Simulation summary

| Crystal | System | Theory | Remark | Specific resistance of the spin-up channel [fΩ m²] | RA of the spin-down channel alone [fΩ m²] |
|---|---|---|---|---|---|
| Σ17 (223) twin boundary in B20 CoSi | - | r2SCAN + Landauer transport | this method missed its lab check on pure metals' clean boundaries; a lower structure may exist; sensitive to the cell, as the crystal has few channels; may not be converged | 81.7 | 118 |
| Mn-for-Ti substitution at the (131) twin boundary of C54-TiSi2 | 2.74 solutes/nm², a < b < c setting | r2SCAN + Landauer transport | this method missed its lab check on pure metals' clean boundaries; the functionals differ widely on the added resistance; what a magnetic solute adds depends strongly on the functional; the functionals differ on the solute's moment; may not be converged | 4.49 | 3.64 |
| Mo/O/Mo sandwich with bcc (001) leads and an O coverage of 45.3 atoms/nm² | lower layer first, close-packed rows parallel | LDA + Landauer transport | the same calculation in r2SCAN missed its lab check on sharp joins of pure metals; an idealized interface; its magnetic state is unsure; a lower structure may exist | 25.6 | 14.0 |
| Mn_Al at the Σ3 (112)[1-10] STGB in L1₂ Al3Sc | solute coverage of 0.61 nm⁻² | PBEsol + Landauer transport | the same calculation in r2SCAN missed its lab check on pure metals' clean boundaries; what a magnetic solute adds depends strongly on the functional; may not be converged | 3.69 | 3.56 |
| Mn guest atoms at the symmetric (20-21)[1-210] tilt boundary of hcp Ru | substitutional (Ru replaced), solute loading 1.39 atoms per nm² | r2SCAN + Landauer transport | this method missed its lab check on pure metals' clean boundaries; what a magnetic solute adds depends strongly on the functional; may not be converged | 1.05 | 1.13 |